Simulation summary

compound & case & theory & remark & result \\
\hline
Si$_{0.5}$Ge$_{0.5}$(100)-(2×1):Cl surface with one Cl bonded to each dimer atom & one impact of a neutral 25 eV Kr atom, straight down the normal, aimed 0.53 Å off the Cl atom sitting 2.0 Å above the top and 1.22 Å off the Ge atom at the top, slab at 0 K & PBEsol molecular dynamics & not checked against measurements; one trajectory, not a mean & maximum depth d$_{max}$ of Kr below the topmost host atom (negative above it) -1.70 angstrom; greatest recoil energy of any of the slab's atoms 14.08 eV \\
a-SiO$_2$ (free OH areal density 1.4 nm⁻²) & one impact of a neutral 25 eV Kr atom, perpendicular impact, aimed 0.34 Å laterally from an O atom lying 0.6 Å beneath the top and 1.46 Å from a Si atom 1.2 Å beneath the top, 0 K slab & r2SCAN molecular dynamics & one trajectory, not a mean; a learned potential made the glass & maximum depth d$_{max}$ of Kr below the topmost host atom (negative above it) 3.72 angstrom; minimum projectile–H separation during the impact 2.81 angstrom; minimum projectile–O separation during the impact 1.90 angstrom; minimum projectile–Si separation during the impact 2.05 angstrom \\